the reaction H2* + Cl* → HCl* + H* on Mo(110) precovered with 8.9 Cl per nm², 1.12 nm² cell by harmonic transition-state theory on RPBE//rev-vdW-DF2 (remark: the layer rearranges into a higher form than its reference, and a lower one may exist; the barrier may be too high, as the path starts above the reactants' lowest state) -> log10 of the backward rate constant in s⁻¹ (300 °C, per site at unit coverages) 1.9